Calculated properties

[one-shot HSE06 on r²SCAN+rVV10 orbitals and geometries] free-standing HfO2 slab (parent phase: polar orthorhombic Pca21, orientation: (101), cation layers: 8), c as the polar axis, biaxial strain of +3%, OH⁻/H⁺ adsorbed on the positive/negative polar surfaces, 1 each per 39 Å² (remark: not checked against measurements; sensitive to the arrangement of H): ionisation potential shift relative to the clean slab (measured from the bulk valence band maximum, averaged over the two faces) = 0.17 eV